compound & space group & method & result \\
\hline
Mg6Pd3Ga & Cmc21 & DFT-r2SCAN & intraband plasma frequency 4.68 eV; rms band velocity at the Fermi level 7.16 ×10⁵ m/s; product of electrical resistivity ρ and carrier mean free path λ 17.1 ×10⁻¹⁶ Ω m²; minimum unscreened plasma frequency 4.22 eV; ħω_p (max) 5.07 eV; resistivity–mean free path product along the best axis 14.1 ×10⁻¹⁶ Ω m² \\
Ti3Pd2Si3 & Cmcm & DFT-r2SCAN & G 75.9 GPa; E 198 GPa; Poisson's ratio 0.30; mass density 6.10 g/cm³; bulk modulus (K) 167 GPa; universal anisotropy factor AU 0.89 \\
TaTe2Cl2 & C2/m & r²SCAN+rVV10 & convex hull distance ΔE_hull 121 meV atom⁻¹; cohesive energy 4.04 eV per atom; mass density 6.07 g/cm³; ΔHf (incl. SOC) -0.842 eV per atom \\
Ba7Al4Bi9 & Pmmn & r²SCAN+rVV10 & heat of formation -0.8 eV per atom \\
Sc3Au2In & P-3m1 & DFT-r2SCAN & average Sc Bader charge 1.55 e; average Au Bader charge -1.99 e; average In Bader charge -0.67 e \\
Na4BiPu3S8 & R-3m & DFT-r2SCAN & volume per atom 24 Å³/atom \\
TiV3W4 & Pmmm & DFT-r2SCAN & worst-axis resistivity scaling figure of merit ρ0 × λ 8.07 ×10⁻¹⁶ Ω m² \\
Ca4V2O9 & P-3c1 & DFT-r2SCAN & calculated smallest direct band-gap energy Eg,dir 2.41 eV \\
La3MnS6 & Cmc21 & DFT-HSE06 & calculated smallest direct band-gap energy Eg,dir 0.66 eV \\
Fe4Co3 & C2/m & DFT-r2SCAN & DOS at the Fermi level 0.39 per eV per atom \\
Ti6TaIn5 & Cmmm & DFT-r2SCAN & Ti-projected spin moment magnitude from a calculation with spin-orbit coupling 0.65 μ_B; Ta-projected spin moment magnitude from a calculation with spin-orbit coupling 0.32 μ_B \\
La2RhAgC & P4/mmm & DFT-r2SCAN & width of the energy range where the principal components of Re ε differ in sign 0.00 eV; interband ε2 averaged over 800–2500 nm 21 \\